DFT results

PBEsol gives rock-salt PbTe (Fm-3m) (-1.2% uniaxial strain along [001]) an elastic strain energy of 2.041 meV/atom and a uniaxial stress σ (positive in tension) of -1.645 GPa.
r2SCAN gives ordered InTe0.5S0.5 (Fmmm) (+2% equibiaxial strain in (010)) an elastic strain energy of 4.251 meV/atom and an avg. in-plane stress (+ = tension) of 1.132 GPa.
PBEsol gives Na2TaNbO6 (R3) (-1% equibiaxial strain in (0001)) an elastic strain energy of 2.153 meV/atom and an avg. in-plane stress (+ = tension) of -2.666 GPa.
PET-OMat-S (machine-learned potential) predicts that NaAgSc2Te2Se2 (P4/mmm) (+3.6% [110]/[001] shear strain) has an elastic strain energy of 1.732 meV/atom and a shearing stress (τ) of 0.638 GPa.
PBEsol gives cubic GeTe (Fm-3m) (-3% biaxial strain in the (001) plane) (remark: doubtful) an elastic strain energy of 26.72 meV/atom.
PBEsol gives Ga2PAs (P3m1) (+1.6% biaxial strain in the (0001) plane) an elastic strain energy of 5.652 meV/atom and an avg. in-plane stress (+ = tension) of 2.736 GPa.
PBE gives Hf4CN3 (C2/m) (+3% equibiaxial strain in (001)) (remark: doubtful) an elastic strain energy of 34.13 meV/atom.
PBE gives fluoroperovskite CsCaF3 (+1% equibiaxial strain in (001)) an elastic strain energy of 0.835 meV/atom and an avg. in-plane stress (+ = tension) of 0.986 GPa.
vdW-DF-C09 predicts that ordered W0.5Mo0.5O3 (Amm2) (+3% biaxial strain in (001), no Poisson relaxation) has an elastic strain energy of 32.84 meV/atom and an avg. in-plane stress (+ = tension) of 13.72 GPa.
SevenNet-l3i5 (machine-learned potential) gives SiO2 (Fddd) (-0.5% uniaxial strain parallel to [100]) an elastic strain energy of 0.135 meV/atom and a uniaxial stress σ (positive in tension) of -0.619 GPa.
r2SCAN gives CaCu5 (P6/mmm) (+0.5% equibiaxial strain in (0001)) (remark: doubtful) an elastic strain energy of 0.116 meV/atom.
SevenNet-l3i5 (machine-learned potential) gives MgZnO2 (P3m1) (-4.5% biaxial strain in the (0001) plane, other dimensions held) an elastic strain energy of 48.85 meV/atom and an avg. in-plane stress (+ = tension) of -15.41 GPa.
LDA predicts that BiSbSeTe2 (R3m) (+2.4% [0001] uniaxial strain, lateral dimensions fixed) has an elastic strain energy of 2.323 meV/atom and a uniaxial stress σ (positive in tension) of 0.940 GPa.
PET-OMat-S (machine-learned potential) predicts that CoPtCu (P3m1) (+4.5% biaxial strain in (0001), no Poisson relaxation) has an elastic strain energy of 65.51 meV/atom and an avg. in-plane stress (+ = tension) of 15.63 GPa.
PBE+D3(BJ) gives Bi3SbTe6 (Cm) (+2% biaxial strain in (100), no Poisson relaxation) an elastic strain energy of 7.421 meV/atom and an avg. in-plane stress (+ = tension) of 1.724 GPa.
PET-MAD-S 1.6 (machine-learned potential) gives wurtzite ZnSe (P63mc) (+3% biaxial strain in the (0001) plane) an elastic strain energy of 15.06 meV/atom and an avg. in-plane stress (+ = tension) of 3.410 GPa.
MACE-MPA-0 (machine-learned potential) gives Bi2RuFeO6 (R3) (-3.6% biaxial strain in (0001), no Poisson relaxation) an elastic strain energy of 34.85 meV/atom and an avg. in-plane stress (+ = tension) of -13.51 GPa.
CHGNet 0.3.0 (machine-learned potential) predicts that cubic perovskite BaZrO3 (+2.4% equibiaxial strain in (110)) has an elastic strain energy of 13.30 meV/atom and an avg. in-plane stress (+ = tension) of 5.565 GPa.
PBEsol predicts that Pb3S2Se (P-3m1) (-3% equibiaxial strain in (0001)) has an elastic strain energy of 12.45 meV/atom and an avg. in-plane stress (+ = tension) of -2.498 GPa.
PET-OMAD-S+D3(BJ) (machine-learned potential) predicts that WMoS3Se (P3m1) (-0.8% biaxial strain in the (0001) plane) has an elastic strain energy of 1.962 meV/atom and an avg. in-plane stress (+ = tension) of -2.396 GPa.
PBE predicts that PbZrO3 (P4mm) (+1.5% equibiaxial strain in (100)) has an elastic strain energy of 3.681 meV/atom and an avg. in-plane stress (+ = tension) of 2.737 GPa.
PET-OMAD-S (machine-learned potential) gives CuPt-ordered GaAlAs2 (R3m) (+3.6% uniaxial strain along [0001], other dimensions held) an elastic strain energy of 11.57 meV/atom and a uniaxial stress σ (positive in tension) of 4.369 GPa.
PBE predicts that baddeleyite (ZrO2) (-1.5% equibiaxial strain in (001)) has an elastic strain energy of 6.518 meV/atom and an avg. in-plane stress (+ = tension) of -5.584 GPa.
PBE gives AgCuO (Cmme) (+3.6% uniaxial strain along [001]) an elastic strain energy of 0.175 meV/atom.
rigid-ion Morse (force field) predicts that cubic BaTiO3 (Pm-3m) (-3% uniaxial strain along [111]) has an elastic strain energy of 11.54 meV/atom and a uniaxial stress σ (positive in tension) of -9.658 GPa.
PBE gives zinc-blende InAs (F-43m) (-0.8% biaxial strain in the (001) plane) an elastic strain energy of 0.799 meV/atom and an avg. in-plane stress (+ = tension) of -0.550 GPa.
PET-OMat-S (machine-learned potential) gives Pb4SnS2Te3 (C2/m) (+1% biaxial strain in (001), no Poisson relaxation) an elastic strain energy of 1.975 meV/atom and an avg. in-plane stress (+ = tension) of 0.975 GPa.
MACE-MPA-0 (machine-learned potential) gives In2GaAlSb4 (Cm) (+3% biaxial strain in the (001) plane) an elastic strain energy of 12.23 meV/atom and an avg. in-plane stress (+ = tension) of 1.947 GPa.
PET-OMAD-S (machine-learned potential) gives ZnSnO3 (R3c) (+1.5% [0001] uniaxial strain, lateral dimensions fixed) an elastic strain energy of 1.876 meV/atom and a uniaxial stress σ (positive in tension) of 3.514 GPa.
EAM (force field) gives ε-Fe (+3% uniaxial strain parallel to [11-20]) an elastic strain energy of 1.877 meV/atom and a uniaxial stress σ (positive in tension) of 2.068 GPa.
PET-OMat-S (machine-learned potential) gives La2AuZn (P4/mmm) (+2.4% equibiaxial strain in (001)) an elastic strain energy of 7.013 meV/atom and an avg. in-plane stress (+ = tension) of 1.846 GPa.
PBE predicts that BaCdPF (P4/nmm) (+3% equibiaxial strain in (001)) has an elastic strain energy of 10.59 meV/atom and an avg. in-plane stress (+ = tension) of 2.426 GPa.